Calculations on Co2Cu2In3Al3 intermetallic in #6 with DFT-PBE yield an average distance between Cu and its 9 nearest neighbours of 2.666 angstrom.